Simulation summary

* near-interface V_Ga, fully strained (pseudomorphic) Al0.25Ga0.75N on GaN(0001), Al0.25Ga0.75N side of interface 2, which is the N-polar (000-1) face of GaN, 6.1 Å in, 4 N nearest neighbours: TASK (remark: one site in one model; the defect moves or rebonds away from this site; includes a wider rearrangement of the stack; not converged with the cell's size; the same calculation in HSE06 missed its lab check) effective correlation energy U for defect charge q = +3 1.01 eV
* reaction Ir(C2H4)2(Cp)* → Ir(cyclo[CCHCHCHCH])(C2H4)2* + H* on Ir(211) precovered with 7.7 O per nm², 1.82 nm² surface supercell: rev-vdW-DF2 (remark: this method missed its lab check on clean surfaces' barriers; any barrier to entering the layer is left out) E_a,app (from the gas-phase reactant) -1.13 eV
* Hf0.75Zr0.25O2 with the monoclinic P21/c structure and 3.12% cationic substitution by Si, 0 GPa, Hf23Zr8SiO64 quasirandom supercell, single configuration: r2SCAN (remark: not checked against measurements) energy referenced to the polar Pca21 structure -56.1 meV per formula unit
* ordered Hf0.5Zr0.5O2 (space group Pc), Si–Si defect pair (Si(Hf)–Si(Hf)), polar orthorhombic phase, Hf and Zr in alternate (001) planes, charge 0, C1 symmetry, atom: the defect's Si with the longer distance to its nearest O, with 5 O as neighbours: r2SCAN on-site force constant along the stiffest axis (all other atoms fixed) 28.3 eV/Å², on-site IFC (intermediate axis, other atoms fixed) 25.1 eV/Å², self-force constant along the softest principal axis with the rest of the lattice frozen 17.6 eV/Å²
* oxygen on the nitrogen site near the SiO2/Si3N4 interface, 0.4 Å into the amorphous Si3N4 from interface 2, at a site bonded to 3 Si, Fermi level at the VBM of amorphous Si3N4, against O2 molecules and N2 molecules: HISS (remark: one site in one model; not checked against measurements) formation energy for a defect charge of +1 -4.21 eV
* fluorinated wurtzite ZnO(10-10), with 11.9 F per nm², F atom (bonded to 2 Zn of the surface) of reacted F2 (split into 2 × F (on Zn)), coverage 0.75 per nm²: PBEsol ΔSCF on r2SCAN+rVV10 geometries (remark: not checked against measurements; the surface is metastable, as it has a lower form; other products may be lower) BE(F 1s) − BE(F 1s, F bonded to F in F2 gas) -5.63 eV
* self-trapped holes (a peroxide at charge +2) in amorphous InGaZnO4 of low density (5.53 g/cm³), Fermi level at the conduction band minimum, against the perfect film: HISS (remark: a learned potential made the glass; not checked against measurements, and a related check on crystals missed) σ(E_form) across sites, E_F = E_VBM, charge +2 0.47 eV
* Mn atom inserted into amorphous Al2O3, energetically preferred site of each cell, arithmetic mean over cells: r2SCAN+rVV10 on r2SCAN geometries (remark: not checked against measurements; a learned potential made the glass; an electronic state is unsure; charge or spin leaves the guest in some cells) (+1/0) thermodynamic transition level above the valence band edge 3.54 eV
* α-Al2O3 (space group R-3c), Ga on Al's site next to Zn on Al's site, charge +1, spin 1, about C1 symmetry, nucleus: O with 3 Al at 1.87 to 1.96 Å and 1 Zn at 1.92 Å, 2.76 Å from the atom with the most spin: DD-PBE0 on HSE06 geometries (remark: HSE06, which gave the structure, may spread the hole too far) isotropic hyperfine interaction with the oxygen-17 nucleus -12.6 MHz, anisotropic part b of the ¹⁷O hyperfine interaction (A∥ = a_iso + 2b) -13.5 MHz, ¹⁷O NQCC -4.43 MHz, atomic spin population (Voronoi partitioning) 0.158 electrons
* 4H-SiC (space group P63mc), B on Si's site next to Sc on Si's site, 4H polytype, charge -1, spin 1/2, on the hexagonal site of Si and the quasi-cubic site of Si, about Cs symmetry, nucleus: B with 4 C at 1.69 to 1.82 Å, part of the defect, 1.69 Å from the atom with the most spin: r2SCAN on HSE06 geometries (remark: in a test radical the isotropic part was over 25% off the all-electron value) a_iso(¹¹B) -25.3 MHz, ¹¹B anisotropic hyperfine constant b (A∥ = a + 2b) 1.51 MHz
* a single Ag adatom on W(110) under 1.5% of biaxial compression: r2SCAN+rVV10 (remark: not checked against measurements) ΔE_hop, easy direction 0.211 eV
* dimerized Si(100) (2×1) with a monolayer of Cl, one on each dimer atom, Ti atom (in C4H12O4Ti; bonded to 4 O, and to Cl of the surface) of reacted Ti(OMe)4 (turned into C4H12ClO4Ti (with Cl from the slab, on Si)), θ = 0.85 nm⁻²: HSE06 ΔSCF on r2SCAN+rVV10 geometries (remark: not checked against measurements; other products may be lower; less sure, as electrons probably drifted into a level that the hole pulls down; less sure for a transition metal in a compound) core-level Ti 2p3/2 binding-energy shift (relative to Ti bonded to 4 O in gaseous Ti(OMe)4) 0.07 eV